Simulation summary

When a free-standing (001) slab of polar orthorhombic (Pca21) Hf₀.₅Zr₀.₅O₂ with 6 cation layers (1 F⁻ added at the positive polar surface and 1 F replacing O at the negative one per 53 Å², 1×2 in-plane supercell, polar c axis, Hf planes alternating with Zr planes) is calculated with r²SCAN+rVV10 (remark: not checked against measurements), the deviation of the cation interplanar spacing d_3,4 from its bulk value (planes indexed from the surface with positive polarization charge) is 0.5 %, the deviation of the cation interplanar spacing d_4,5 from its bulk value (planes indexed from the surface with positive polarization charge) is 1.9 % and the deviation of the cation interplanar spacing d_5,6 from its bulk value (planes indexed from the surface with positive polarization charge) is 0.2 %.